PBEsol on HSE06 geometries gives the Ru$_\text{Al}$ defect in wurtzite AlN (P6$_{3}$mc) (charge -1, spin 1, about C3v symmetry, nucleus: Ru with 4 N at 2.11 to 2.13 Å, part of the defect and with the most spin) (remark: transition-metal guests' couplings missed their lab check; the ground state is unsure; the orbital term is left out, and may be large) a one third of the trace of the ¹⁰¹Ru hyperfine tensor of 30.4 MHz and a b(¹⁰¹Ru) [A∥ = a + 2b] of 27.8 MHz.